Stillinger-Weber (force field) run on Cd3SSe2 [I-4m2, #119] finished: VRH shear modulus G = 34.25 GPa, VRH-averaged elastic modulus E = 85.34 GPa, single-crystal elastic constant C11 = 104.1 GPa, single-crystal elastic constant C12 = 26.44 GPa, single-crystal elastic constant C13 = 37.16 GPa, single-crystal elastic constant C33 = 93.66 GPa
DFT-PBEsol run on Co5NbTa2Ti2 [P4/mmm, #123] finished: average volume per atom = 13.2 Å³ per atom
DFT-HSE06 run on Be4S7Te [F-43m, #216] finished: theoretical band gap = 0.00 eV
DFT-PBE run on Cd2SiO4 [I4/mmm], on the lattice of Ca2SiO4 finished: static relative permittivity = 33.7